Simulation summary

When Mo on the C site (Mo_C) in 4H-carborundum (4H polytype, hexagonal (h) C site, neutral, Mo relaxed off the site, like an interstitial beside a vacancy) is calculated with HSE06 (partly with r²SCAN force constants) + T-matrix (remark: not checked against measurements; from a small supercell, whose images affect the defect strongly), the minimum resonant phonon-scattering frequency, sharp or broad, from the phase shifts δ(ω) is 5.3 THz.